Calculated properties

Hf2CCd in R3m, #160, using the Hf2CSn cell parameters by DFT-r2SCAN -> intrinsic resistivity at 300 K 34.2 uOhm cm
KRbH2F4 in I422, at 8 GPa by DFT-r2SCAN -> mean atomic volume 12.1 Å3/atom